Simulation summary

Calculations on a V_B center in cubic BN with DFT-r2SCAN yield an ε(+/0) − E_v of -0.21 eV, an ε(0/-) − E_v of 1.66 eV and an ε(-/2-) − E_v of 2.35 eV.